We ran r2SCAN on Y2PtZn3 in Pmm2 and found that its DOS near EF (about ±0.4 eV) is 0.590 states/eV per atom.
When the (100) tetragonal Ni4Pd3Pt surface in I4/mmm (3.8 Å film) is calculated with EAM (force field), the E_surf is 1.87 J/m².